First-principles data

At the rVV10 level, C14H24Si2 (C2/m) shows a formation energy per atom of -0.17 eV/atom.
According to RPA@r2SCAN, Na2GeMoN4 (#82) has a formation energy per atom of -0.30 eV/atom.
At the WC level, lead mercury selenide (PbHgSe2) (#123) (remark: doubtful: it includes the strain energy of another functional's geometry) shows a formation energy per atom of -0.06 eV/atom.
At the rMS-RPBEl level, intermetallic NbCoCu4 (#216) (remark: doubtful: it includes the strain energy of another functional's geometry) shows a formation energy per atom of 0.10 eV/atom.
At the r2SCAN level, ordered Mg0.5Zn0.5Se0.75Te0.25 (#5) shows a formation energy per atom of -1.05 eV/atom.
According to vdW-DF-cx, intermetallic WMoRuCu (#25) (remark: doubtful: it includes the strain energy of another functional's geometry) has a formation energy per atom of 0.16 eV/atom.
At the PET-OMAD-S (machine-learned potential) level, intermetallic IrRh6In (#123) shows a formation energy per atom of -0.09 eV/atom.
According to SOGGA, MgCu2GeSe4 (I-4) (remark: doubtful: it includes the strain energy of another functional's geometry) has a formation energy per atom of -0.41 eV/atom.